Calculated properties

When MgZrS3 (C2/m) is calculated with r²SCAN+rVV10, the E_f is -1.71 eV/atom.
We ran DFT (r2SCAN) on the (101) Ni2Pt8Cu3Zn2Al surface (P4/mmm, no. 123) and found that its surface energy σ is 1.63 J m⁻².